HSE12+SOC predicts that the CaAu2Si2(100) surface [I4/mmm] (6.5 Å film) (remark: doubtful) has a DOS within ~0.2 eV of E_F of 0.198 states/eV per atom.
HSE predicts that V substituting for Ta (site 3 of 3) in Ta3WO6 [R3] (1 in 12) has a net spin magnetic moment per cell of 0.000 Bohr magnetons and a maximum atom-resolved spin moment of 2.258 Bohr magnetons.
HSE gives the Fe6PtPdNi2(110) surface [P4mm] (3.7 Å film) a DOS within ~0.2 eV of E_F of 0.247 states/eV per atom, a spin polarisation near the Fermi level of -12.73 % and a maximum atom-resolved spin moment of 3.516 Bohr magnetons.
GGA-PBEsol gives Ge substituting for Sn (site 1 of 3) in La2Pd3ZnSn4 [C222] (1 in 12) a cell length a of 6.372 Å, a unit-cell parameter b of 6.370 Å, a lattice parameter c of 10.81 Å, an average distance from the dopant site to its 4 nearest neighbors of 2.527 Å and a relative change in volume per atom of -1.042 %.
r²SCAN gives the Ti5InBi2(101) surface [I4/mcm] (12.0 Å film) a DOS within ~0.2 eV of E_F of 1.105 states/eV per atom.
HSE gives the Sn3Ge5C2(100) surface [Imm2] (7.7 Å film) a DOS within ~0.2 eV of E_F of 0.137 states/eV per atom.
DFT-LDA predicts that the Cd4ZnS4Te(100) surface [Imm2] (8.3 Å film) (remark: doubtful: it includes the strain energy of another functional's geometry) has a surface energy per unit area of 0.45 J/m^2.
HSE predicts that Zn4SiGe3O12 [R3] has a volume per atom of 9.2 Å^3/atom.